DFT results

crystal; symmetry; theory; cell volume per atom [Å^3/atom]
Sb2As2Se3; R-3m; optB86b-vdW; 25.2